Simulation summary

GW (G₀W₀@r2SCAN) run on cubic indium zinc fluoride (InZnF3) [No. 221] finished: calculated band gap = 4.9 eV
PBEsol+DMFT run on Sr2ZrMnO6 [Fm-3m] (remark: not the ground state) finished: largest lasting magnetic moment of any d shell in the paramagnetic regime = 2.930 μB, maximum equal-time d-shell moment = 3.135 μB
r2SCAN run on rhombohedral ordered Sn0.25Si0.75 [No. 166], -3% (0001) biaxial strain finished: unit-cell parameter a = 3.925 Å, cell parameter along the c axis = 40.39 Å, density = 3.753 g/cm^3, average nearest-neighbour interatomic distance = 2.390 Å, shortest Si nearest-neighbour distance = 2.339 Å, maximum distance from Si to its first-shell neighbors = 2.596 Å
PBEsol run on Sc4Sb3Se [Pm-3m], on the lattice of Sc4As3Se finished: ρ(300 K) = 17 uOhm cm